Simulation summary

an YbCoGe2(110) slab [Cmcm, no. 63] (spin-paired calculation) was studied in r2SCAN, where its vacuum work function equals 3.4 eV.
Sr5Nb2O10 [C2221, no. 20] was studied in r2SCAN, where its calculated density equals 4.95 g/cm³, its E_hull (compound itself excluded from the hull) equals 46 meV atom⁻¹ and its cohesive energy equals 6.07 eV atom⁻¹.
Sr2CaAl2As2P2 [C2/c, no. 15] was studied in HSE06, where its computed Eg equals 1.9 eV.
Co2VIn [Fm-3m, no. 225] was studied in r2SCAN, where its calculated density equals 8.85 g/cm³, its E_hull (compound itself excluded from the hull) equals 72 meV atom⁻¹, its cohesive energy equals 4.14 eV atom⁻¹ and its Fermi-level density of states equals 0.30 per eV per atom.
Y3CuSnS7 [P63, no. 173] was studied in r2SCAN, where its volume equals 21 A^3/atom.
Measurements on CuMoO4 (α, P-1) find a bulk modulus of 67 GPa (second-order Birch-Murnaghan fit, B' fixed at 4, high-pressure powder XRD). Within r2SCAN, CuMoO4 [Cmcm] is found to have a compression modulus of 75 GPa.
Within DD-RSH-CAM, alpha-LiAlO2 [R-3m] is found to have a computed Eg of 10.6 eV.
Rb3Nb8O12 [P4mm, no. 99] was studied in r2SCAN (remark: the magnetic order is undecided), where its maximum local magnetic moment equals 0.12 Bohr magnetons, its μ_0M_s equals 0.01 T and its absolute spin polarisation at the Fermi level equals 1 %.